DFT results

| formula | symmetry | functional | formation energy from the elements [eV/atom] |
|---|---|---|---|
| CrMnSb | F-43m, No. 216 | r²SCAN+rVV10 | -0.09 |